{"compound": "monoclinic RhIn2Cu3O6", "space_group": "C2/m, no. 12", "method": "DFT (PBEsol)", "remark": "doubtful", "mean electronic relative permittivity": 7.170, "long-wavelength refractive index (mean over directions)": 2.678}
{"compound": "tetragonal AlGa2In2As5", "space_group": "I-4m2, no. 119", "method": "DFT (r2SCAN)", "mean electron effective mass [m_e]": 0.05}
{"compound": "orthorhombic ZnHg2PbTe4", "space_group": "Pmm2, no. 25", "method": "hybrid DFT (HSE06)", "calculated band gap [eV]": 0.7}
{"compound": "trigonal ScY3C2Se2", "space_group": "P3m1, no. 156", "method": "DFT (PBEsol)", "elastic constant C33 [GPa]": 222.4, "elastic constant C44 [GPa]": 78.48, "Poisson's ratio (Hill average)": 0.227, "longitudinal speed of sound in a polycrystal [km/s]": 6.131, "transverse speed of sound in a polycrystal [km/s]": 3.646, "elastic Debye temperature [K]": 452.7}
{"compound": "tetragonal PbCdBe2Se4", "space_group": "I-4, no. 82", "method": "DFT (PBEsol)", "remark": "without LO-TO splitting", "highest zone-center phonon frequency [cm-1]": 479}
{"compound": "SrCa2Te3", "space_group": "P-3m1", "method": "DFT (LDA)", "elastic Debye temperature [K]": 242.8}
{"compound": "YScGaN3", "space_group": "P3m1", "system": "+0.5% uniaxial strain along [1-100]", "method": "ωB97X", "calculated band gap [eV]": 6.4}
{"compound": "hexagonal Ni6Ge2Si", "space_group": "P-6, no. 174", "method": "MACE-MPA-0 (machine-learned potential)", "formation energy [eV/atom]": -0.4}
{"compound": "rhombohedral ScLuB2O6", "space_group": "R-3, no. 148", "system": "+0.5% uniaxial strain along [0001]", "method": "PET-OMat-S (machine-learned potential)", "remark": "without LO-TO splitting", "highest zone-center phonon frequency [cm-1]": 1199}
{"compound": "cubic Cu7Ge", "space_group": "Fm-3m, no. 225", "system": "+2.25% shear strain between [110] and [001]", "method": "MS2", "density of states within about 0.2 eV of the Fermi level [states/eV per atom]": 0.272, "energy relative to the unstrained cell [meV/atom]": 1.757, "shear stress [GPa]": 2.053}
{"compound": "WMo2C3", "space_group": "Cm", "method": "r²SCAN+SOC", "volume [Å³/atom]": 10}
{"compound": "rhombohedral cesium hexachloroniobate(V)", "space_group": "R-3m, no. 166", "method": "PET-MAD-S 1.6 (machine-learned potential)", "formation energy [eV/atom]": -1.8}